Computed values

Compound  Space group  Theory  Theoretical band-gap energy [eV]
orthorhombic CTe2  Pbcn  HSE06+D3  1.59